Calculated properties

Q: What does LDA (VWN) give for Nb3W2Mo4 (P-3m1)?
A: The computed band gap is 0.00 eV.

Task: estimate the HSEsol result for SrLa2S2F4 (No. 139).
Answer: computed smallest valence-to-conduction band gap at the same k-point 2.566 eV